Calculated properties

At the r²SCAN level, BeCd5Te6 in P3m1 (ε_biax = +2.4% in the (11-20) plane, all other strains zero) shows a reciprocal of the direction-averaged inverse hole effective mass of 0.287 m_e, a total energy per atom referenced to zero strain of 10.30 meV/atom and an average in-plane normal stress (+ tensile, − compressive) of 2.111 GPa.
At the SevenNet-l3i5 (machine-learned potential) level, Lu2NBi in P4/nmm shows an elastic constant C11 of 66.70 GPa, an elastic constant C12 of 169.1 GPa, an elastic constant C13 of 33.16 GPa, an elastic constant C33 of 147.7 GPa and an elastic constant C44 of 16.02 GPa.
At the GGA-PBEsol level, Hf3WN6 in Cmc21 (remark: doubtful) shows a reciprocal of the direction-averaged inverse hole effective mass of 1.442 m_e.
According to HSE, Sc2Zr3N4 in P-3m1 (remark: doubtful) has a DOS within ~0.2 eV of EF of 0.309 states/eV per atom.
At the MS1 level, InAl3P2As2 in Cmm2 shows a volume per atom of 23.1 Å³/atom.
At the r²SCAN level, PdCo4Ag in F-43m shows a volume per atom of 12.8 Å³/atom.
According to r²SCAN, Ni2AgSn in Amm2 has a volume per atom of 14.6 Å³/atom.
According to rev-vdW-DF2, Ca2MnI6 in P-31m (pressure: 2 GPa) has a magnetic moment of 0.56 Bohr magnetons per atom.